Task: estimate the HISS result for the monoclinic ordered Cd$_{0.4}$Zn$_{0.6}$S (100) surface (No. 5) (film thickness 4.4 Å).
Answer: ionisation energy 7.10 eV

Task: estimate the DFT-r2SCAN result for MnPd12Au3 (P4/mmm).
Answer: density of states within about 0.4 eV of the Fermi energy 1.011 states/eV per atom and max. atomic spin moment m$_s$ 4.271 μB

Task: estimate the DD-r2SCANH result for a vanadium substitutional on titanium in tetragonal HfTiN$_2$O (No. 107) (1 out of 5) (remark: doubtful).
Answer: theoretical widest DOS gap near the Fermi level E$_F$ 1.881 eV

Task: estimate the DFT-HSE06 result for the orthorhombic Pd$_2$PtGe$_2$ (010) surface (No. 36) (film thickness 6.8 Å).
Answer: theoretical energy band gap 0.00 eV

Q: What does PBEsol+SOC give for the rhombohedral CsCrTe$_2$ (11$\bar{2}$0) surface (No. 166) (film thickness 4.1 Å)?
A: The max. atomic spin moment m$_s$ is 3.164 μB and the maximum absolute local orbital moment is 0.051 μB.

Task: estimate the DFT-r2SCAN result for trigonal SrSiBi$_2$O$_8$ (No. 147) (remark: doubtful).
Answer: hole eff. mass (directional harmonic avg.) 2.547 m_e

Task: estimate the r2SCAN+rVV10 result for a chromium substitutional on iron (site 2 of 2) in β-iron disilicide (1 out of 8).
Answer: substitution energy E$_{sub}$ 1.25 eV

Q: What does DFT-r2SCAN give for the rhombohedral Zr$_2$GaN (11$\bar{2}$0) surface (No. 160) (film thickness 6.4 Å)?
A: The theoretical energy band gap is 0.00 eV.

Task: estimate the DFT-PBEsol result for tetragonal LaAgO (No. 129).
Answer: average volume per atom 20.5 A^3/atom

Task: estimate the DFT (LDA) result for a tellurium substitutional on selenium (3-fold site) in tetragonal Co$_4$InSe$_8$ (No. 119) (1 out of 16) (remark: doubtful: it includes the strain energy of another functional's geometry).
Answer: substitution energy E$_{sub}$ 0.23 eV

Q: What does DFT-HSE06 give for the cubic LiBa$_2$RuO$_6$ (110) surface (No. 225) (film thickness 11.3 Å)?
A: The net magnetization is 0.10 μ_B/atom.

Task: estimate the DFT (LDA) result for monoclinic ordered In$_{0.25}$Al$_{0.625}$Ga$_{0.125}$Te$_{0.375}$Se$_{0.125}$S$_{0.5}$ (No. 8) (remark: doubtful).
Answer: electron effective mass 0.25 m_e

Q: What does DFT-r2SCAN give for the tetragonal Lu$_2$BiO$_2$ (101) surface (No. 139) (film thickness 3.6 Å)?
A: The average nearest-neighbor distance is 2.290 Å, the film thickness (nucleus to nucleus) is 2.048 Å and the shortest interatomic distance d$_{min}$ is 2.080 Å.

Q: What does DFT (LDA) give for monoclinic TaTi$_2$SnS$_8$ (No. 10)?
A: The density of states within about 0.4 eV of the Fermi energy is 0.362 states/eV per atom.

Task: estimate the r2SCAN+rVV10 result for an antimony substitutional on tin in orthorhombic tin(II) oxide (No. 29) (1 out of 16).
Answer: theoretical widest DOS gap near the Fermi level E$_F$ 1.690 eV and theoretical HOMO-LUMO energy gap ΔE$_{HL}$ 0.000 eV
In experiments on undoped SnO (P4/nmm), the band gap is 0.7 eV (indirect, approximate).

Task: estimate the DFT-PBEsol result for a neutral copper antisite on the gallium site in rhombohedral Sc$_4$Pd$_2$CuGa (No. 166) (simulation box of 32 atoms).
Answer: density of states within about 0.4 eV of the Fermi energy 0.716 states/eV per atom

Task: estimate the PET-OMat-S (machine-learned potential) result for the rhombohedral ordered Ga$_{0.8}$Al$_{0.2}$P (11$\bar{2}$0) surface (No. 160) (film thickness 3.8 Å).
Answer: E$_{surf}$ 0.61 J/m^2

Task: estimate the r2SCAN+SOC result for monoclinic CuBSSe (No. 9).
Answer: electron effective mass 0.42 m_e

Q: What does optB86b-vdW give for the cubic BaNiSn (001) surface (No. 198) (film thickness 3.4 Å) (remark: doubtful)?
A: The work function Φ is 3.41 eV.

Q: What does DFT-HSE06 give for tetragonal LaPtGa$_2$Al$_4$ (No. 123)?
A: The density of states within about 0.4 eV of the Fermi energy is 0.174 states/eV per atom.

Q: What does DFT-PBEsol give for a neutral selenium antisite on the tin site (next to 5 S and 1 Se) in a sheet of Sn$_3$S$_4$Se$_2$ (simulation box of 27 atoms)?
A: The conduction band minimum below the vacuum level is 5.08 eV.

Q: What does mTASK give for tetragonal Sr$_5$O$_4$ (No. 87) (remark: doubtful)?
A: The electron effective mass is 0.71 m_e.

Task: estimate the r2SCAN+rVV10 result for a neutral tantalum vacancy in triclinic Zr$_2$TaSe$_5$Te (No. 1) (vs. pure elements, 36 atoms/cell) (remark: doubtful: it includes the strain energy of another functional's geometry).
Answer: E$_{form}$ 2.83 eV

Task: estimate the DFT-r2SCAN result for MgHg2Te3 (P3m1).
Answer: lattice parameter a 4.632 Å and lattice constant c 22.55 Å

Q: What does DFT-PBEsol give for a tungsten substitutional on tantalum in tetragonal TaVO$_5$ (No. 85) (1 out of 4)?
A: The theoretical widest DOS gap near the Fermi level E$_F$ is 1.725 eV and the theoretical HOMO-LUMO energy gap ΔE$_{HL}$ is 0.000 eV.

Task: estimate the r2SCAN+rVV10 result for cubic ScFe$_4$Ga (No. 216).
Answer: density of states within about 0.4 eV of the Fermi energy 0.773 states/eV per atom, spin polarization near E$_F$ -35.59 % and max. atomic spin moment m$_s$ 2.561 μB

Task: estimate the GAM result for tetragonal Cs$_2$SnBr$_4$I$_2$ (No. 139) (remark: doubtful).
Answer: ⟨ε$_∞$⟩ 3.500 and long-wavelength refractive index n$_∞$ averaged over polarisation directions 1.871

Q: What does r2SCAN+SOC give for a neutral niobium antisite on the titanium site in trigonal TiHf$_4$NbC$_6$ (No. 156) (vs. pure elements, 48 atoms/cell) (remark: doubtful: it includes the strain energy of another functional's geometry)?
A: The E$_{form}$ is 0.20 eV.

Task: estimate the DFT-PBEsol result for rhombohedral RhCo$_2$Al$_4$ (No. 166) (remark: without LO-TO splitting).
Answer: ω$_{max}$(Γ) 380 cm-1

Task: estimate the DFT (LDA) result for tetragonal CdSn$_2$Te$_3$ (No. 139).
Answer: density of states within about 0.4 eV of the Fermi energy 0.233 states/eV per atom

Task: estimate the DD-r2SCANH result for Ta2O5 (C2/m).
Answer: theoretical energy band gap 5.96 eV
Experiment gives Ta2O5 (phase not stated) a band gap of 4.0 eV.

Task: estimate the DFT-HSE06 result for D03 V$_3$Al.
Answer: theoretical energy band gap 0.00 eV
Experimentally, V3Al (phase not stated) has a band gap of 0 eV (a metal, no gap).